Computed values

Formula; Space group; Functional; Remark; Mean electron effective mass [electron masses]
sodium magnesium copper fluoride NaMgCuF6; P312; hybrid DFT (HSE06); doubtful; 5.77
magnesium mercury zinc sulfide MgHgZnS3; Cm; DFT-PBEsol; -; 0.16
indium aluminum chloride InAlCl6; C2; SCAN; -; 0.92
CuAgGa2S2Se2; P1; HLE17; -; 0.18
sodium tetrathiotantalate; I-42m; vdW-DF-cx; -; 1.12
calcium aluminum bismuth oxide Ca2AlBiO6; I4/m; hybrid DFT (HSE06); -; 0.40
MgZn4Te5; I-4; DFT-PBEsol; -; 0.10
sodium tantalum nitride NaTaN2; I-42d; DFT-PBEsol; -; 0.72
Zn2Sn2BiP2As; C2; HISS; -; 0.07
HfSeH2; I4mm; DFT-PBEsol; doubtful: the gap is so narrow that the bands may be inverted; 0.39
K4GaI5; I4; SCAN; -; 0.54
gadolinium rhodium hydride GdRhH6; R-3m; DFT (r2SCAN); -; 0.51